| compound | theory | remark | static permittivity of the film along the normal |
|---|---|---|---|
| hexagonal BN(0001) grown on Mo(111) | r2SCAN+rVV10 | this method missed its lab check | 3.25 |
| SrF2(111) grown on 1L HfS2 | r2SCAN+rVV10 | this method missed its lab check | 6.40 |
| ferroelectric orthorhombic HfO2(100) grown on WSi2(001) | r2SCAN+rVV10 | this method missed its lab check | 18.5 |
| cubic ZrO2(110) grown on Mo(110) | r2SCAN+rVV10 | it rests on a soft mode; this method missed its lab check | 38.1 |
| I41/amd HfSiO4(110) on Fm-3m TiC(100) | r2SCAN+rVV10 | this method missed its lab check | 11.4 |
| Fm-3m ZrO2(111) on monolayer MoTe2 | r2SCAN+rVV10 | it rests on a soft mode; this method missed its lab check | 37.4 |
| YOF(0001) grown on Al(100) | r2SCAN+rVV10 | this method missed its lab check | 11.3 |
| SiO2(001) (I-42d) (distorted by relaxation) grown on α-W(100) | r2SCAN+rVV10 | carriers leaked into the film; this method missed its lab check | 4.12 |
| La2SiO5(100) grown on WSi2(001) | r2SCAN+rVV10 | this method missed its lab check | 13.4 |
| cubic La2O3(110) grown on Ir(100) | r2SCAN+rVV10 | this method missed its lab check | 16.7 |
| SrHfO3(010) grown on Rh(100) | r2SCAN+rVV10 | this method missed its lab check | 28.6 |
| tetragonal ZrO2(101) grown on Pd(111) | r2SCAN+rVV10 | it rests on a soft mode; this method missed its lab check | 47.6 |